SiO2(101) (α-cristobalite, single SiOH: 4.9 nm⁻²), O atom (in C12H15HfO; bonded to H and Hf; accepting 2 H bonds from O) of the adsorbed product of the step O-Hf(MeCp)2(OMe)* + H2O → O-Hf(MeCp)2(OH)* + MeOH (earlier: Hf(MeCp)2Me(OMe) binds at O-H and loses Me as CH4), coverage 0.61 per nm² by r²SCAN ΔSCF on r²SCAN+rVV10 geometries (remark: its lab check passed, but had no case like this; the product may have lower forms) → core-level O 1s binding energy (from the vacuum level of the adsorbate-free surface, calibrated to one measured line) 537.47 eV, core-level O 1s binding-energy shift (relative to the substrate's own line) -0.50 eV, initial-state part of the O 1s shift (relative to the substrate's own line) -0.09 eV, final-state (screening) part of the O 1s shift (relative to the substrate's own line) -0.41 eV
clean (-111) face of HfO2 in the monoclinic phase, surface O atom (bonded to 2 Hf, and to C of the adsorbate; level with the adsorbate-free surface's top heavy atom) beside intact adsorbed acetylacetone (enol), coverage 0.76 per nm² by r²SCAN ΔSCF on r²SCAN+rVV10 geometries (remark: its lab check passed, but had no case like this; at best metastable, as a reacted form is lower) → core-level O 1s binding energy (from the vacuum level of the adsorbate-free surface, calibrated to one measured line) 536.52 eV, core-level O 1s binding-energy shift (relative to the substrate's own line) 1.04 eV, initial-state part of the O 1s shift (relative to the substrate's own line) 0.35 eV, final-state (screening) part of the O 1s shift (relative to the substrate's own line) 0.69 eV
amorphous InGaZnO4 with 6.9 OH groups/nm², surface O atom (bonded to Ga and In, and to Mo of the adsorbate; 2.0 Å below the adsorbate-free surface's top heavy atom) beside intact adsorbed MoO2Cl2, coverage 0.86 per nm² by HSE06 ΔSCF on r²SCAN+rVV10 geometries (remark: its lab check passed, but had no case like this; one small patch, and a learned potential made the glass; the surface is metastable, as it has a lower form; partly dissociated, with a bond stretched by over 18%; at best metastable, as a reacted form is lower; a bond of the surface opens) → core-level O 1s binding energy (from the vacuum level of the adsorbate-free surface, calibrated to one measured line) 535.43 eV, core-level O 1s binding-energy shift (relative to the substrate's own line) 0.89 eV
adsorbate-free Rh(111), O atom (in CO; bonded to C; one of 2 alike) of reacted dicobalt hexacarbonyl tert-butylacetylene (split into C10H10Co2O4 (on Rh) and 2 × CO (on Rh)), coverage 1.01 per nm² by PBEsol ΔSCF on r²SCAN+rVV10 geometries (remark: its lab check passed, but had no case like this; other products may be lower) → core-level O 1s binding energy (from the Fermi level, calibrated to one measured line) 530.41 eV
hydroxylated monoclinic ZrO2 (-111) facet with 4.5 μ-OH groups per nm², surface O atom (bonded to H and Zr, and to Hf of the adsorbate; 0.8 Å above the adsorbate-free surface's top heavy atom) beside reacted Hf(NEtMe)4 (turned into C12H33HfN4 (with H from the slab, on O and Zr)), coverage 0.75 per nm² by r²SCAN ΔSCF on r²SCAN+rVV10 geometries (remark: its lab check passed, but had no case like this; other products may be lower) → core-level O 1s binding energy (from the vacuum level of the adsorbate-free surface, calibrated to one measured line) 536.12 eV, core-level O 1s binding-energy shift (relative to the substrate's own line) 1.46 eV, initial-state part of the O 1s shift (relative to the substrate's own line) 0.50 eV, final-state (screening) part of the O 1s shift (relative to the substrate's own line) 0.96 eV
hydroxylated (0001) slab of wurtzite ZnO (bridging OH: 5.6 nm⁻²), O atom (bonded to H and C, and to Zn of the surface; donating an H bond to O) of intact adsorbed MeOH, coverage 0.92 per nm² by HSE06 ΔSCF on r²SCAN+rVV10 geometries (remark: the slab has an unscreened polarization field; the slab's own field lowers the top's lines by roughly 0.2 eV against the substrate's; a bond of the surface opens) → core-level O 1s binding energy (from the vacuum level of the adsorbate-free surface, calibrated to one measured line) 536.02 eV, core-level O 1s binding-energy shift (relative to the substrate's own line) 2.90 eV
Ru(0001)-(2×2) with 0.25 ML of O in hcp sites, surface O atom (bonded to 2 Ru, and to Hf of the adsorbate; 0.5 Å above the adsorbate-free surface's top heavy atom) beside intact adsorbed HfBr4, coverage 0.99 per nm² by PBEsol ΔSCF on r²SCAN+rVV10 geometries (remark: its lab check passed, but had no case like this; partly dissociated, with a bond stretched by over 18%; a bond of the surface opens) → core-level O 1s binding energy (from the Fermi level, calibrated to one measured line) 530.24 eV
hydroxylated α-Al2O3(0001), with 15.3 bridging OH per nm², surface O atom (bonded to 2 Al, and to Hf of the adsorbate; 0.1 Å below the adsorbate-free surface's top heavy atom; one of 2 alike) beside the adsorbed product of the step O-H* + O-HfCl3* → (O)2HfCl2* + HCl (earlier: HfCl4 binds at O-H and loses Cl as HCl), coverage 0.73 per nm² by r²SCAN ΔSCF on r²SCAN+rVV10 geometries (remark: its lab check passed, but had no case like this; the product may have lower forms) → core-level O 1s binding energy (from the vacuum level of the adsorbate-free surface, calibrated to one measured line) 534.17 eV, core-level O 1s binding-energy shift (relative to the substrate's own line) -0.07 eV, initial-state part of the O 1s shift (relative to the substrate's own line) 0.03 eV, final-state (screening) part of the O 1s shift (relative to the substrate's own line) -0.10 eV
As-terminated In0.5Ga0.5As(001) capped with Al2O3, mean line of the regular O atoms inside the amorphous Al2O3 in a stack by PBEsol ΔSCF on HSE06 geometries (remark: one small model of the interface; the alloy is an ordered stand-in) → core-level O 1s binding energy (from the valence band maximum of In0.5Ga0.5As, calibrated to one measured line) 532.46 eV
(010)-oriented monoclinic HfO2 between (110)-oriented tungsten electrodes with an additional 5.6 oxygen atoms per square nanometre, added O atom (bonded to 1 Hf at 2.00 Å and 2 W at 2.03 to 2.09 Å; 1.5 Å into the monoclinic HfO2(010) from the electrode's outer plane) at interstitial O (1.5 Å into the monoclinic HfO2(010) from the electrode's outer plane) in a stack by PBEsol ΔSCF on r²SCAN geometries (remark: atoms' shifts narrowly missed their lab check; one small model of the interface; the oxide's binding energies are probably too high) → core-level O 1s binding energy (from the Fermi level, calibrated to one measured line) 530.58 eV
dimerized Si(100) (2×1) fully covered by OH/H pairs, one per dimer, with the OH groups in line along one side of the row, O atom (in C5H8O2; bonded to C, and to Si of the surface; accepting an H bond from O) of reacted acetylacetone (enol) (inserted into a surface Si-Si bond), coverage 0.85 per nm² by PBEsol ΔSCF on r²SCAN+rVV10 geometries (remark: other products may be lower) → core-level O 1s binding energy (from the vacuum level of the adsorbate-free surface, calibrated to one measured line) 536.43 eV
adsorbate-free Mo(110), O atom (bonded to C and Si) of intact adsorbed Si(OEt)4, coverage 0.89 per nm² by r²SCAN ΔSCF on r²SCAN+rVV10 geometries (remark: its lab check passed, but had no case like this; partly dissociated, with a bond stretched by over 18%; the hole is probably overscreened in this small cell) → core-level O 1s binding energy (from the Fermi level, calibrated to one measured line) 532.23 eV
amorphous HfO2/amorphous SiO2 stack sandwiched between TiN(001) electrodes with 1.7 additional oxygen atoms/nm², added O atom (bonded to 4 Ti at 1.89 to 1.91 Å; 3.2 Å into the electrode from the electrode's outer plane against the amorphous HfO2) at interstitial O (3.2 Å into the electrode from the electrode's outer plane against the amorphous HfO2) in a stack by LAK ΔSCF on r²SCAN geometries (remark: atoms' shifts narrowly missed their lab check; one small model of the interface) → core-level O 1s binding energy (from the Fermi level, calibrated to one measured line) 530.37 eV
hydroxylated β-Ga2O3(010), with 5.8 terminal OH and 5.8 bridging OH per nm², surface O atom (bonded to 3 Ga; 1.9 Å below the surface's top heavy atom; one of 4 alike) by r²SCAN ΔSCF on r²SCAN+rVV10 geometries (remark: its lab check passed, but had no case like this) → core-level O 1s binding energy (from the vacuum level, calibrated to one measured line) 535.66 eV, core-level O 1s binding-energy shift (relative to the substrate's own line) -0.08 eV, initial-state part of the O 1s shift (relative to the substrate's own line) -0.22 eV, final-state (screening) part of the O 1s shift (relative to the substrate's own line) 0.14 eV
pristine (101) facet of anatase TiO2, surface O atom (bonded to 3 Ti; 2.4 Å below the surface's top heavy atom; one of 6 alike) by HSE06 ΔSCF on r²SCAN+rVV10 geometries → core-level O 1s binding energy (from the vacuum level, calibrated to one measured line) 536.25 eV, core-level O 1s binding-energy shift (relative to the substrate's own line) 0.61 eV
adsorbate-free Ir(111), O atom (in C4MoO4; bonded to C; O-C 1.14 Å; one of 2 alike) of reacted Mo(CO)6 (split into C4MoO4 (on Ir) and 2 × CO (on Ir)), coverage 0.98 per nm² by RPBE ΔSCF on r²SCAN+rVV10 geometries (remark: its lab check passed, but had no case like this; other products may be lower) → core-level O 1s binding energy (from the Fermi level, calibrated to one measured line) 531.93 eV
amorphous HfO2 between TiN(001) electrodes with 5.2 more O per nm², added O atom (bonded to 2 Hf at 1.88 to 1.95 Å with an angle of 137°; 4.3 Å into the amorphous HfO2 from the electrode's outer plane) at interstitial O (4.3 Å into the amorphous HfO2 from the electrode's outer plane) in a stack by r²SCAN ΔSCF (remark: atoms' shifts narrowly missed their lab check; one small model of the interface; the stack has a lower, rebuilt form; includes a wider rearrangement of the stack; atoms move off their sites; the oxide's binding energies are probably too high) → core-level O 1s binding energy (from the Fermi level, calibrated to one measured line) 529.54 eV
In-terminated InP(001) capped with Al2O3, mean line of the regular O atoms inside the amorphous Al2O3 in a stack by r²SCAN ΔSCF on HSE06 geometries (remark: one small model of the interface) → core-level O 1s binding energy (from the valence band maximum of InP, calibrated to one measured line) 530.20 eV
Al2O3 (amorphous) on (11-20) ZnO, mean line of the regular O atoms inside the ZnO in a stack by r²SCAN ΔSCF on HSE06 geometries (remark: one small model of the interface) → core-level O 1s binding energy (from the valence band maximum of ZnO, calibrated to one measured line) 529.12 eV
hydroxylated bixbyite Y2O3(111) substrate with 3.1 × 10¹⁴ bridging OH groups/cm², O atom (in ClMoO2; bonded to Mo, and to Y of the surface; one of 2 alike) of the adsorbed product of the step O-H* + MoO2Cl2 → O-MoO2Cl* + HCl, coverage 0.52 per nm² by HSE06 ΔSCF on r²SCAN+rVV10 geometries (remark: its lab check passed, but had no case like this; the product may have lower forms; less sure, as electrons probably drifted into a level that the hole pulls down) → core-level O 1s binding energy (from the vacuum level of the adsorbate-free surface, calibrated to one measured line) 535.85 eV, core-level O 1s binding-energy shift (relative to the substrate's own line) 3.04 eV
amorphous HfO2 capacitor with TaN(001) electrodes and 4.8 excess O atoms per nm², O atom (bonded to 3 Hf at 2.00 to 2.13 Å; 2.4 Å from the defect's centre; 4.1 Å into the amorphous HfO2 from the electrode's outer plane) at interstitial O (2.2 Å into the amorphous HfO2 from the electrode's outer plane) in a stack by r²SCAN ΔSCF (remark: atoms' shifts narrowly missed their lab check; one small model of the interface; the stack has a lower, rebuilt form; the oxide's binding energies are probably too high) → core-level O 1s binding energy (from the Fermi level, calibrated to one measured line) 531.15 eV
monoclinic HfO2(010) between Mo(110) electrodes, O atom (bonded to 3 Hf at 2.02 to 2.17 Å; 4.4 Å into the monoclinic HfO2(010) from the electrode's outer plane) in a stack by LAK ΔSCF on r²SCAN geometries (remark: atoms' shifts narrowly missed their lab check; one small model of the interface; the oxide's binding energies are probably too high) → core-level O 1s binding energy (from the Fermi level, calibrated to one measured line) 530.69 eV
bare NiSi (010) substrate (Pnma axes, b < a, c), O atom (in Cl3MoO; bonded to Mo, and to Si of the surface) of reacted MoOCl4 (split into Cl3MoO (on Ni and Si) and Cl (on Si)), coverage 0.89 per nm² by RPBE ΔSCF on r²SCAN+rVV10 geometries (remark: its lab check passed, but had no case like this; the thin slab distorts; the surface is metastable, as it has a lower form; other products may be lower) → core-level O 1s binding energy (from the Fermi level, calibrated to one measured line) 530.39 eV
hydroxylated bixbyite In2O3(111) substrate with 3.4 × 10¹⁴ bridging OH groups/cm², surface O atom (bonded to 3 In, and to Hf of the adsorbate; 0.3 Å below the adsorbate-free surface's top heavy atom) beside the adsorbed product of the step O-H* + Hf(NMe2)4 → O-Hf(NMe2)3* + HNMe2, coverage 0.56 per nm² by r²SCAN ΔSCF on r²SCAN+rVV10 geometries (remark: its lab check passed, but had no case like this; the product may have lower forms) → core-level O 1s binding energy (from the vacuum level of the adsorbate-free surface, calibrated to one measured line) 534.14 eV, core-level O 1s binding-energy shift (relative to the substrate's own line) 0.27 eV, initial-state part of the O 1s shift (relative to the substrate's own line) 0.12 eV, final-state (screening) part of the O 1s shift (relative to the substrate's own line) 0.15 eV